Simulation summary

The complex formed by a vacant O site and a vacant O site in m-HfO₂ (S = 1/2 center of charge +1 and roughly C1 symmetry, on one O site coordinated by 4 Hf at 2.20 Å on average and another by 3 Hf at 2.08 Å on average) was studied in HSE06 hybrid DFT, where its total spin population on the Hf atoms equals 0.71 electrons and its total spin population on the O atoms equals 0.29 electrons.